DFT results

lithium magnesium zinc arsenide Li4MgZn3As4 in P-43m by DFT-PBEsol → volume 17.6 Å³/atom
AuGeAs2 in C2/m by AM05 → density of states within about 0.2 eV of the Fermi level 0.332 states/eV per atom, mean Fermi velocity 9.026 10⁵ m/s
HfSiGe2O8 in Cmmm by DFT-r2SCAN → volume 9.7 Å³/atom
cristobalite-type GeO2 in P41212, +3% biaxial strain in the (110) plane, other dimensions held by PBE0 → calculated smallest direct gap 6.186 eV; vs observed: unstrained GeO2 (rutile, P42/mnm): band gap = 4.6 eV